Calculated properties

DFT-r2SCAN gives digallium trisulfide (Ga2S3) (Imm2, #44) a mass per unit volume of 3.56 g/cm³, a formation energy ΔEcp relative to the most competing phases of -29 meV per atom and a cohesive energy of 3.72 eV/atom. In experiments on Ga2S3 (Cc), the cohesive energy is 3.92 eV per atom (heats of formation). In experiments on Ga2S3 (β), the density is 3.63 g/cm³ (300 K).
DFT-r2SCAN gives RbCr3As3 (P21/m) a mass per unit volume of 4.63 g/cm³, a formation energy ΔEcp relative to the most competing phases of 132 meV per atom, a cohesive energy of 3.14 eV/atom and a D(EF) of 0.29 per eV per atom.
DFT-r2SCAN gives N2TiZr (R-3m, #166) a mass per unit volume of 6.43 g/cm³, a formation energy ΔEcp relative to the most competing phases of 52 meV per atom, a cohesive energy of 6.88 eV/atom and a D(EF) of 0.39 per eV per atom.
DFT-r2SCAN gives BrNZn2 (Pna21, #33) a mass per unit volume of 5.17 g/cm³, a formation energy ΔEcp relative to the most competing phases of -105 meV per atom and a cohesive energy of 2.78 eV/atom.
DFT-r2SCAN predicts that AuBaPb2Tl (I4mm, #107) has a mass per unit volume of 10.14 g/cm³, a formation energy ΔEcp relative to the most competing phases of -3 meV per atom, a cohesive energy of 3.10 eV/atom and a D(EF) of 0.41 per eV per atom.
r²SCAN+rVV10 gives ClHgK (P4/nmm, #129) a mass per unit volume of 5.26 g/cm³, a cohesive energy of 2.41 eV/atom and a D(EF) of 0.095 per eV per atom.
DFT-r2SCAN gives Cl6CsHfK (P21/m, #11) a mass per unit volume of 3.46 g/cm³, a formation energy ΔEcp relative to the most competing phases of 7 meV per atom and a cohesive energy of 4.04 eV/atom.
DFT-r2SCAN gives Hg2Rh (Fm-3m, #225) a mass per unit volume of 13.10 g/cm³, a formation energy ΔEcp relative to the most competing phases of 244 meV per atom, a cohesive energy of 1.94 eV/atom and a D(EF) of 0.45 per eV per atom.